Computed values

Crystal & Space group & Case & Theory & Vacuum work function [eV] \\
\hline
Ta-Ni-Pt compound TaNiPt2 & I4/mmm, No. 139 & (1 1 1)-oriented surface, spin-restricted & r2SCAN & 4.7 \\
potassium copper telluride KCu2Te2 & I4/mmm, No. 139 & (1 0 5)-oriented surface & r2SCAN & 4.0 \\
(1 0 0)-oriented GeSi3 surface & Pna21, No. 33 & - & r2SCAN & 4.8 \\
Ta-Nb-Ni compound Ta5Nb4Ni28 & C2/m, No. 12 & (0 0 1)-oriented surface, spin-restricted & r2SCAN & 4.5 \\
tantalum tungsten boride Ta5W4B2 & P4/mbm, No. 127 & (1 0 2)-oriented surface & r2SCAN & 4.6 \\
Zr6Ti2Re & R-3 & (10-10) surface & r2SCAN & 4.0 \\
(0001)-oriented CdI2-type ZrTe2 surface & - & - & r2SCAN & 5.0 \\
palladium gold oxide Pd7Au2O10 & P-1, No. 2 & (1 1 2)-oriented surface & r2SCAN & 5.4 \\
rhenium silicide ReSi & P-6m2, No. 187 & (11-22)-oriented surface & r2SCAN & 5.0 \\
LuGa3 & Pm-3m & (110) surface & PBEsol & 4.1 \\
zirconium indium antimonide Zr6InSb & Pm-3, No. 200 & (2 1 0)-oriented surface & r2SCAN & 3.8 \\
scandium niobium phosphide Sc4NbP5 & I4/mmm, No. 139 & (1 1 0)-oriented surface & r2SCAN & 4.0 \\
GeSb2 & P-3m1 & (10-10) surface & r²SCAN+rVV10 & 4.8 \\
Pd-Pt compound Pd2Pt & Pnma, No. 62 & (2 1 0)-oriented surface & r²SCAN+rVV10 & 5.5 \\
(0001)-oriented Ni4GeTe2 surface & R-3m, No. 166 & spin-restricted & PBEsol & 4.5 \\
samarium nickel phosphide SmNi2P2 & I4/mmm, No. 139 & (0 0 1)-oriented surface, spin-restricted & r2SCAN & 2.5 \\
(0 0 1)-oriented GeNbSe surface & P4/nmm, No. 129 & - & r2SCAN & 4.6 \\
Pd-Ag-Zn compound Pd2AgZn & P4/mmm, No. 123 & (1 1 0)-oriented surface & r2SCAN & 4.6 \\
Ag-Zn compound AgZn3 & Pmmn, No. 59 & (0 1 0)-oriented surface & r2SCAN & 4.6 \\
Ti-V-Mo compound TiV2Mo6 & P-31m, No. 162 & (11-21)-oriented surface & r2SCAN & 3.6 \\
K-Ag compound K2Ag & I4/mcm, No. 140 & (1 0 0)-oriented surface & r2SCAN & 2.1 \\
scandium niobium molybdenum boride ScNb4MoB12 & P6/mmm, No. 191 & (10-16)-oriented surface & r2SCAN & 4.4 \\
(0 0 1)-oriented B19 WIr surface & Pmma, No. 51 & - & r2SCAN & 5.1 \\
BaCu3AuTe2 & P4/nmm & (102) surface & PBEsol & 4.0 \\